Calculated properties

- wurtzite AlN (P63mc), Ge on Al's site next to a vacancy of Al, charge 0, spin 1, about C1 symmetry, nucleus: Al with 4 N at 1.87 to 1.90 Å, 3.17 Å from the atom with the most spin: PBEsol on HSE06 geometries (remark: the isotropic part lacks core polarization) isotropic ²⁷Al HFCC -10.4 MHz, axial part b of the aluminum-27 hyperfine interaction (A∥ = A_iso + 2b) 0.40 MHz
- cubic Ir (No. 225), single B-step kink (close-packed step, triangular microfacet) on (111), non-reconstructed (13 15 7) vicinal model, 9.5 Å between kinks, 7.8 Å terraces: LDA on rescaled PBEsol geometries (remark: the same calculation in r2SCAN+rVV10 missed its lab check; not converged with the slab's thickness or the k-mesh) estimated mean kink–kink distance for noninteracting thermal kinks at T = 200 °C 1100 nm
- a Ge vacancy near the interface of SiO2 on Si0.75Ge0.25(110) strained to Si, 6.8 Å into the Si0.75Ge0.25 from interface 1, at a site bonded to 1 Ge + 3 Si: HISS (remark: one site in one model; a nearby site is lower; a lower state of another sort isn't counted; the same calculation in HSE06 missed its lab check) trap energy ET − EV for the 0/-1 transition, with respect to the Si₀.₇₅Ge₀.₂₅ valence band 0.66 eV, trap energy ET − EV for the -1/-2 transition, with respect to the Si₀.₇₅Ge₀.₂₅ valence band 0.86 eV
- SnF₄(001), reaction Sn(acnac)3* + F* → Sn vacancy + SnF(acnac)3(g) (acnac = 4-iminopent-2-en-2-olate) at a top Sn atom (originally bonded to 6 F), surface unit cell of 1.65 nm²: HSE06-D3(BJ)//r2SCAN+rVV10 (remark: not checked against measurements; a state may be metastable) desorption energy of the volatile etch product 4.82 eV
- am-Al₂O₃ with a surface F concentration of 7.2 at./nm², C atom (bonded to 3 H and Si; C-Si 1.85 Å) of intact adsorbed SiMe2(NMe2)2, at a coverage of 0.90/nm²: r2SCAN ΔSCF on r2SCAN+rVV10 geometries (remark: not checked against measurements; one small patch, and a learned potential made the glass; the surface is metastable, as it has a lower form) ΔBE(C 1s) relative to C bonded to 3 H and 1 Si in Me2Si(NMe2)2(g) 1.62 eV, C 1s core-electron binding-energy shift excluding final-state effects, relative to C coordinated by 3 H and Si in gas-phase SiMe₂(NMe₂)₂ 2.36 eV, relaxation part of the C 1s BE shift with respect to C bonded to 3 H and one Si in gas-phase BDMADMS -0.74 eV
- gas-phase conversion of Ta(CH₃O)₂Br₃ to Ta(CH₃O)₃Br₂ via protonolysis by CH₃OH with release of HBr: PBE0-D3(BJ)//ωB97X-D3(BJ) (remark: the same calculation in ωB97M-V missed its lab check on transition metals' reaction enthalpies) molar reaction enthalpy ΔrH at T = 298 K -3.5 kJ/mol
- hexagonal TaN (No. 187), V_Ta–S complex, S in 2-fold N coordination: RPBE on rescaled r2SCAN geometries (remark: not checked against measurements; the small cell strains the interstitial, raising its energy) interstitial S–vacancy binding energy without zero-point correction (positive = attractive) 3.62 eV, S–vacancy binding energy (relative to interstitial S, positive for attraction, with r2SCAN ZPE correction) 3.67 eV
- monoclinic ZrO2 (P21/c), Se on O's site, on the O site with 3 Zr neighbours at a mean 2.09 Å, net spin 1 μB at charge +1 and 0 μB at charge 0: DD-r2SCAN (remark: it has rearranged away from the named sites; one charge is never the lowest (negative U); the host also self-traps holes; such values missed their lab check) photoluminescence linewidth at 0 K for recombination of a valence-band hole with the defect in charge state 0 0.46 eV
- interstitial O near the a-HfO₂/a-InGaZnO₄ interface, 3.2 Å into the amorphous HfO2 from interface 2, bonded to 1 Hf + 1 O at charge +2, bonded to 1 Ga + 2 In + 1 Zn at charge -2: TASK (remark: one site in one model; one charge is only metastable; the glass itself may hold the carrier; the defect moves or rebonds away from this site; its depth differs with its charge; the same calculation in HSE06 missed its lab check) (+1/0) charge transition level above the a-InGaZnO₄ VBM -0.28 eV
- atomic Si adsorbed on ferromagnetic Ni(100), Si at its most stable site, 1.8 atoms/nm²: BEEF-vdW on rescaled rev-vdW-DF2 geometries (remark: the same calculation in rev-vdW-DF2 missed its lab check on pure metals) adsorption energy of Si referenced to solid Si, negative if exothermic -1.06 eV
- clean (0001) surface of β-Si₃N₄, C atom (in C2H6N; bonded to 3 H and N; 1.7 Å above the adsorbate-free surface's top heavy atom) of reacted Ti(NMe2)4 (split into C6H18N3Ti (on N and Si) and C2H6N (on Si)), at a coverage of 0.67/nm²: HSE06 ΔSCF on r2SCAN+rVV10 geometries (remark: its lab check passed, but had no case like this; the surface is metastable, as it has a lower form; other products may be lower) C 1s BE (vs. E_vac of the adsorbate-free surface, one-point calibration to experiment) 290.38 eV
- low quartz SiO₂(0001) with 9.7 F per square nanometre, etch step (*O)2SiF2 + ClF3(g) → (*O)SiF3 + *OClF2 (ClF3 breaking the Si-O back bond), surface unit cell of 1.44 nm²: r2SCAN+rVV10 (remark: not checked against measurements) ΔE (separated reactants → product, best site) 0.15 eV
- fragmentation of Si(CH₃)₂(OC(CH₃)(CHC(CH₃)(O))) adsorbed on Cu(111) into the surface species Si(CH₃)₂ and 2,4-pentanedionate, acac: acetylacetonate: rev-vdW-DF2 (remark: not checked against measurements) ΔrE for separately adsorbed species 0.76 eV
- bilayer of GaSe-type Ga2SSe (S-Ga-Ga-Se from the bottom) on HfS2 sliding from AbC AbbA to AbC BccB stacking, stacking notation starts at the bottom, capitals mark anions, common in-plane lattice imposed on the layers: optB86b-vdW (remark: not checked against measurements) a 3.648 angstrom, electrostatic potential step change (top − bottom, in vacuum) -3.2 mV, reversible 2D polarisation P⊥ (half the absolute change in perpendicular dipole moment per unit area) 0.014 pC/m
- hydrogen-covered silicon (001) 2×1 surface, reaction SiCl4(g) + H* → SiCl3* + HCl(g) (exchange with a surface group; the two bonds swap partners) at a surface Si atom, surface cell area 2.36 nm²: transition-state theory on r2SCAN+rVV10 (remark: not checked against measurements; another reaction may be faster) log10 of the rate in s⁻¹ per unoccupied site for gas-phase reactant at 1 Torr crossing the barrier at 400 °C -10.8, log10 of the rate in s⁻¹ per unoccupied site for gas-phase reactant at 1 Torr crossing the barrier at 600 °C -7.7, log10 of the rate in s⁻¹ per unoccupied site for gas-phase reactant at 1 Torr crossing the barrier at 800 °C -5.7, log10 of the rate in s⁻¹ per unoccupied site for gas-phase reactant at 1 Torr crossing the barrier at 1000 °C -4.3, lg(k/s⁻¹), adsorbed state → TS, at 400 °C -1.8, lg(k/s⁻¹), adsorbed state → TS, at 600 °C 1.6
- Y-doped InGaZnO₄ (R3m, 6.25% of In sites, 7.7×10²⁰ cm⁻³), crystal with separate Ga and Zn layers, neutral dopants in a periodic supercell, undoped r2SCAN lattice parameters, without SOC: LAK on r2SCAN geometries (remark: not checked against measurements) folding-corrected conduction band slope dE/dk relative to the undoped band's, at the energy one electron per dopant would fill up to 1.01, unfolded conduction band (CB) weight at the Fermi level for an electron density equal to the dopant density 97 %, relative Y weight in conduction-band states at the one-electron-per-dopant filling level 0.4 %, host CB weight on the substitution site before doping (at EF for one electron per dopant) 1.8 %
- elementary step CH₃CH₂OH* + Cl* ⟶ CH₃CH₂O* + HCl* on Cl-precovered Ru(0001) at 5.9 Cl per nm², 1.02 nm² surface supercell: harmonic transition-state theory on optB88-vdW//rev-vdW-DF2 (remark: the same calculation in rev-vdW-DF2 missed its lab check on clean surfaces' barriers) log10 of the forward rate constant in site⁻¹ s⁻¹ at 200 °C and unit coverages -5.8, log10 of the forward rate constant in site⁻¹ s⁻¹ at 300 °C and unit coverages -2.7, log10 of the forward rate constant in site⁻¹ s⁻¹ at 400 °C and unit coverages -0.5, 300 °C reverse rate constant per site at unit coverages, log10(k/s⁻¹) 5.7
- a Si dangling bond (backed by three O) with added F near the interface of SiO2 on Si(001) (model 2), 2.6 Å into the amorphous SiO2 from interface 1: DFT-r2SCAN (remark: one site in one model; shallow levels aren't counted; a lower structure may be missing) most stable charge state over the full Si bandgap 0.00 e
- otherwise hydrogen-covered germanium (111) surface, reaction I* + H* → HI(g) (recombinative desorption) at two neighbouring top atoms (Ge-I and Sn-H), surface cell area 1.25 nm²: rev-vdW-DF2//r2SCAN+rVV10 (remark: not checked against measurements) reaction energy ΔEr to the isolated products 1.84 eV
- ZnO, N-vacancy pair (NO–VZn), total spin moment of 2 μB in the +1 charge state and 1 μB in the 0 charge state, with a metastable structure in the +1 charge state: DD-r2SCAN (remark: one charge is never the lowest (negative U); from an extrapolated curve; such barriers missed their lab check, and real ones can be far lower) classical thermal barrier for electron capture from the 1D configuration-coordinate model, starting charge state +1 0.06 eV, nonradiative electron capture barrier in the Marcus approximation, charge state +1 before capture 0.04 eV, hole capture barrier Eb (classical, CCD, initial charge state q = 0) 0.30 eV, Marcus barrier for hole capture in charge state 0 0.14 eV
- bond-breaking step CH₃OH* → CH₃O* + H* on fluorine-precovered molybdenum (321), 10.8 F nm⁻², 1.11 nm² surface supercell: r2SCAN+rVV10//rev-vdW-DF2 (remark: the same calculation in rev-vdW-DF2 missed its lab check on clean surfaces' barriers) reaction barrier measured from the adsorbed reactant 0.58 eV, transition-state energy relative to the separately adsorbed products 1.61 eV, transition-state energy relative to that on the clean surface, both referenced to the gas phase 0.68 eV
- a-Ga-Zn-O (cation ratio Ga:Zn = 1:2), O atom (bonded to 1 Ga and 3 Zn; 2.88 Å from the defect) at an O vacancy holding one H (charge +1; as H on metal; the missing O was bonded to 2 Ga and 1 Zn; nearest metals Zn at 1.9 Å, Ga at 2.0 Å, Ga at 2.4 Å, Zn at 3.2 Å and Ga at 3.3 Å): DFT-r2SCAN (remark: not checked against measurements; a learned potential made the glass; without the cell's charged background, about 0.2 eV higher per unit of positive charge; with the core hole its sign may differ) initial-state O 1s core-level binding energy shift relative to the O average in the defect-free film 0.45 eV, O 1s binding energy shift in the initial-state approximation, relative to the same atom without the defect 0.00 eV
- amorphous-phase HfSiO₄, reaction Si-O + NH3 → Si-NH2 + H-O of one molecule with one Si-O bond, local geometry of one site selected for a low transition state: Si–O 1.6 Å, Si–O–Si 130°, 4 O nearest neighbours at the attacked Si, 2 Si at the leaving O: PBE0-D3(BJ) on r2SCAN+rVV10 geometries (remark: barely checked against measurements; a learned potential made the glass; probably about 0.2 eV too low, to judge by coupled cluster on molecules; the search is unsure in glasses with a metal; the attacked bond doesn't fully break) energy of the transition state with respect to the separated reactants (free molecule and glass) 0.20 eV
- ZnTe (F-43m), Ge on Te's site, charge -2, no free-carrier scattering, 1e20 defects/cm³: r2SCAN + T-matrix and Boltzmann transport (remark: this method missed its lab check on dopants that give free carriers; the defect's scattering is probably a little low; the change in the bonds probably reaches beyond the atoms calculated) lattice thermal conductivity κL at 300 K including only the force-constant perturbation of the defect 14.8 W m-1 K-1
- amorphous In-Zn oxide (In:Zn = 1:2), Zn atom (bonded to 4 O; 2.42 Å from the defect) at interstitial H (charge -1; as a hydroxyl; nearest metals Zn at 2.4 Å, Zn at 2.4 Å, Zn at 2.4 Å, Zn at 2.4 Å and In at 2.5 Å): HSE06 on r2SCAN geometries (remark: such values missed their lab check; a learned potential made the glass; it may ionize in a larger cell; metals trap two of the electrons, and in HSE06 such forms are almost never as stable as charge +1) electric quadrupole interaction constant C_Q(⁶⁷Zn) 19.2 MHz
- Ge, As-B pair (AsGe–BGe), at the measured lattice, charge 0, C3v symmetry, local vibrational mode: the 2nd highest of 2: DFT-PBEsol harmonic wavenumber for a supercell of 64 lattice sites with single-k-point sampling 462 1/cm
- a-Ga-Zn-O (cation ratio Ga:Zn = 1:1), Ga atom (bonded to 5 O; to 4 O without the defect; 3.89 Å from the defect) at an O vacancy holding two H (charge +2; as one H on metal and a hydroxyl; the missing O was bonded to 2 Ga and 1 Zn; nearest metals Ga at 1.9 Å, Ga at 1.9 Å, Ga at 3.5 Å, Zn at 3.8 Å and Ga at 3.8 Å): LAK on r2SCAN geometries (remark: such values missed their lab check; a learned potential made the glass; includes a lasting rearrangement of the glass) C_Q(⁷¹Ga) 25.8 MHz
- encounter complex for gas-phase conversion of GaF₃ and SiCl₄ into GaClF₂ and SiCl₃F by ligand exchange, total electron spin 0: r2SCAN-D4//ωB97X-D3(BJ) (remark: not checked against measurements) relative enthalpy at 298 K (vs. separated reactants) -42.2 kJ/mol
- gaseous AlF3(NCMe), name: (acetonitrile)trifluoroaluminium: G0W0@ωB97X-D3(BJ)//ωB97X-D3(BJ) BE of occupied level 1 (levels counted from the highest, degeneracies grouped) 13.5 eV
- a 6-layer stack of BN in Ab Ca Ab Bc Ca Ab stacking, sites lettered from the bottom, anions in capitals: HSE06 on r2SCAN+rVV10 geometries (remark: not checked against measurements) calculated electronic band gap 5.33 eV
- amorphous-phase CaMgSi₂O₆, one H2O molecule, at one cell's bottleneck, in a ring of 4 Ca, 1 Si and 5 O atoms, centred 1.83 Å from the nearest atom of the undisturbed glass, closest contact H to O 1.47 Å, at the transition state: r2SCAN+rVV10 (remark: a learned potential made the glass; bonds of the glass change; for the intact gas, which may also react with the glass) largest harmonic wavenumber of the guest species with the host immobilized 3390 1/cm, 2nd highest guest harmonic frequency in the frozen-host approximation 2830 1/cm, 3rd highest harmonic frequency of the guest (host atoms fixed) 1640 1/cm, 4th highest harmonic normal-mode frequency of the gas species with the glass network fixed 1000 1/cm, 5th highest harmonic normal-mode frequency of the gas species with the glass network fixed 830 1/cm, 6th highest harmonic normal-mode frequency of the gas species with the glass network fixed 800 1/cm
- surface reaction cyclo[C(CH₃)(SiCl)CHCHCHCH]* → cyclo[C(CH₃)(Si)CHCHCHCH]* + Cl* over the Si-terminated (210) facet of HfSi (axes b < c < a): harmonic transition-state theory on r2SCAN+rVV10//rev-vdW-DF2 (remark: the same calculation in rev-vdW-DF2 missed its lab check on barriers) log₁₀ of the forward rate constant kf (s⁻¹) at 200 °C 9.7, log₁₀ of the forward rate constant kf (s⁻¹) at 300 °C 10.2, log₁₀ of the forward rate constant kf (s⁻¹) at 400 °C 10.6, 300 °C reverse rate constant per site at unit coverages, log10(k/s⁻¹) 10.7